Simulation summary

When the neutral selenium vacancy (V_{Se}) (next to 3 Sn) in a sheet of Sn2TaSe6 (27-atom cell, from the pure elements) is calculated with HSE06 hybrid DFT (remark: doubtful: it includes the strain energy of another functional's geometry), the E_f is 0.73 eV. When the neutral hydrogen interstitial (H_{i}) in Au5PdCa8 (I-4) (28-atom cell, from the pure elements) is calculated with r2SCAN meta-GGA, the E_f is -0.30 eV. We ran r²SCAN+D3(BJ) on the neutral tungsten vacancy (Vac_{W}) (next to 6 Se) in VW3S4Se4 (P3m1) (36-atom cell, from the pure elements) and found that its E_f is 5.23 eV. We ran HSE06 hybrid DFT on neutral antisite silicon on the titanium sublattice (Si_{Ti}) in TiFe4Si3 (P4/mmm) (32-atom cell, from the pure elements) (remark: doubtful: it includes the strain energy of another functional's geometry) and found that its E_f is 1.62 eV. We ran HSE06 hybrid DFT on neutral antisite scandium on the hafnium sublattice (Sc_{Hf}) in HfScN2 (P6_3/mmc) (32-atom cell, from the pure elements) (remark: doubtful: it includes the strain energy of another functional's geometry) and found that its E_f is -0.48 eV. We ran MACE-MPA-0 (machine-learned potential) on the neutral platinum vacancy (V_{Pt}) (next to 6 Fe, 2 Ni and 4 Pt) in Ni2Pt5CoFe2 (P2/m) (40-atom cell, from the pure elements) and found that its E_f is 1.90 eV. When a neutral P vacancy in BaPd4BiP2 (P4/mmm) (32-atom cell, from the pure elements) is calculated with HSE06 hybrid DFT (remark: doubtful: it includes the strain energy of another functional's geometry), the E_f is 1.69 eV. We ran GGA-PBEsol on neutral antisite yttrium on the indium sublattice (Y_{In}) in CsCl-type InY (32-atom cell, Y-rich) and found that its E_f is 0.19 eV. When a neutral Hg vacancy in BeHgGeSe4 (I-4) (35-atom cell, from the pure elements) is calculated with MACE-MPA-0 (machine-learned potential), the E_f is 1.33 eV. When a neutral O vacancy in IrO2 (P42/mnm) (24-atom cell, Ir-rich) is calculated with DFT-LDA (remark: doubtful: it includes the strain energy of another functional's geometry), the E_f is 2.83 eV. When neutral antisite tantalum on the hafnium sublattice (Ta_{Hf}) (site 1 of 3) in Ru6TaHf5 (Immm) (24-atom cell, from the pure elements) is calculated with r2SCAN meta-GGA, the E_f is 1.13 eV. When the neutral gold vacancy (V_{Au}) in AuY4AsSe2 (P2/m) (32-atom cell, from the pure elements) is calculated with GGA-PBEsol, the E_f is 1.60 eV. When the neutral hafnium vacancy (V_{Hf}) in a sheet of hafnium triselenide (32-atom cell, Hf-rich) is calculated with HSE06 hybrid DFT (remark: doubtful: it includes the strain energy of another functional's geometry), the E_f is 7.81 eV. We ran HSE06 hybrid DFT on the neutral vanadium vacancy (Vac_{V}) in Mo6V (R-3m) (28-atom cell, Mo-rich) (remark: doubtful: it includes the strain energy of another functional's geometry) and found that its E_f is 3.95 eV. When the neutral aluminum vacancy (V_{Al}) (next to 6 Al and 6 Zr) in AlTa2Zr2C3 (P3m1) (48-atom cell, from the pure elements) is calculated with GGA-PBEsol, the E_f is 3.08 eV. We ran PET-OMAD-S (machine-learned potential) on the neutral zirconium vacancy (Vac_{Zr}) (site 1 of 2) in V2Zr3C5 (R-3m) (40-atom cell, from the pure elements) and found that its E_f is 8.28 eV.